DFT results

Na2LiScCl6 [R3] was studied in r²SCAN shifted to the HSE06 gap, where its long-wavelength limit of the optical refractive index n_∞ equals 1.70, its clamped-ion dielectric permittivity ε(∞) equals 2.88, its refractive index at 589 nm equals 1.72, its birefringence Δn at long wavelengths equals 0.000, its birefringence Δn at 589 nm equals 0.000 and its Abbe value equals 35.

PaS₂I [Pmmn] was studied in r²SCAN+rVV10 shifted to the HSE06 gap, where its long-wavelength limit of the optical refractive index n_∞ equals 2.77, its clamped-ion dielectric permittivity ε(∞) equals 7.70, its refractive index at 589 nm equals 3.48, its birefringence Δn at long wavelengths equals 0.190, its birefringence Δn at 589 nm equals 0.584 and its photon energy hν at the 1 per micron onset of direct absorption equals 1.81 eV.

Rb₂CuV₂O₄(PO₄)₂ [P2₁/c] was studied in r²SCAN shifted to the HSE06 gap, where its long-wavelength limit of the optical refractive index n_∞ equals 1.76, its clamped-ion dielectric permittivity ε(∞) equals 3.10, its refractive index at 589 nm equals 1.79, its birefringence Δn at long wavelengths equals 0.122, its birefringence Δn at 589 nm equals 0.135 and its Abbe value equals 35.

Within r²SCAN shifted to the HSE06 gap, CsNb(PO₄)₂ [C2/m] is found to have a long-wavelength limit of the optical refractive index n_∞ of 1.73, a clamped-ion dielectric permittivity ε(∞) of 2.98, a refractive index at 589 nm of 1.77, a birefringence Δn at long wavelengths of 0.033, a birefringence Δn at 589 nm of 0.042 and an Abbe value of 24.

MnGa₂Br₂Cl₆ [C2/m] was studied in r²SCAN+U+rVV10 shifted to the HSE06 gap, where its long-wavelength limit of the optical refractive index n_∞ equals 1.78, its clamped-ion dielectric permittivity ε(∞) equals 3.15, its refractive index at 589 nm equals 1.81, its birefringence Δn at long wavelengths equals 0.096, its birefringence Δn at 589 nm equals 0.105 and its Abbe value equals 36.

Within r²SCAN shifted to the HSE06 gap, B₂SO₆ [Ibam] is found to have a long-wavelength limit of the optical refractive index n_∞ of 1.64, a clamped-ion dielectric permittivity ε(∞) of 2.70, a refractive index at 589 nm of 1.65, a birefringence Δn at long wavelengths of 0.017, a birefringence Δn at 589 nm of 0.017 and an Abbe value of 91.

C₉H₁₅NO₇S [P1] was studied in r²SCAN+rVV10 shifted to the HSE06 gap, where its long-wavelength limit of the optical refractive index n_∞ equals 1.59, its clamped-ion dielectric permittivity ε(∞) equals 2.52, its refractive index at 589 nm equals 1.60, its birefringence Δn at long wavelengths equals 0.041, its birefringence Δn at 589 nm equals 0.042 and its Abbe value equals 79.

Within r²SCAN+rVV10 shifted to the HSE06 gap, C₅H₁₁CuNO₇S [P2₁] is found to have a long-wavelength limit of the optical refractive index n_∞ of 1.66, a clamped-ion dielectric permittivity ε(∞) of 2.74, a refractive index at 589 nm of 1.68, a birefringence Δn at long wavelengths of 0.050, a birefringence Δn at 589 nm of 0.056 and an Abbe value of 40.

Within r²SCAN+rVV10 shifted to the HSE06 gap, C₈H₉NO [P1̄] is found to have a long-wavelength limit of the optical refractive index n_∞ of 1.77, a clamped-ion dielectric permittivity ε(∞) of 3.15, a refractive index at 589 nm of 1.83, a birefringence Δn at long wavelengths of 0.494, a birefringence Δn at 589 nm of 0.568 and an Abbe value of 20.

C9H13N3O4 [P-1] was studied in r²SCAN+rVV10 shifted to the HSE06 gap, where its long-wavelength limit of the optical refractive index n_∞ equals 1.68, its clamped-ion dielectric permittivity ε(∞) equals 2.81, its refractive index at 589 nm equals 1.71, its birefringence Δn at long wavelengths equals 0.304, its birefringence Δn at 589 nm equals 0.329 and its Abbe value equals 30.

ZnTiSn(PO₄)₃ [R3c] was studied in r²SCAN+U shifted to the HSE06 gap, where its long-wavelength limit of the optical refractive index n_∞ equals 1.70, its clamped-ion dielectric permittivity ε(∞) equals 2.88, its refractive index at 589 nm equals 1.72, its birefringence Δn at long wavelengths equals 0.030, its birefringence Δn at 589 nm equals 0.031 and its photon energy hν at the 1 per micron onset of direct absorption equals 2.97 eV.

Ba₄Si₃Br₂ [P2₁/c] was studied in r²SCAN+rVV10 shifted to the HSE06 gap, where its long-wavelength limit of the optical refractive index n_∞ equals 3.50, its clamped-ion dielectric permittivity ε(∞) equals 12.3, its refractive index at 589 nm equals 3.20, its birefringence Δn at long wavelengths equals 0.390, its birefringence Δn at 589 nm equals 0.202 and its photon energy hν at the 1 per micron onset of direct absorption equals 0.74 eV.